B substituting for Si at the coincidence interface of Si-terminated NiSi2(111) with Ta-terminated WC-type TaN(0001), substituting on the most open Si site, one solute atom per 0.88 nm², matched at 7:12 surface cells, rotated by 10.9°, TaN strained by -1% and -1% by DFT (r2SCAN) (remark: not checked against measurements; an idealized interface, with no sites tried inside the TaN) -> E_seg vs. substitutional solute in bulk NiSi2 (E_seg < 0: segregation favored) 0.17 eV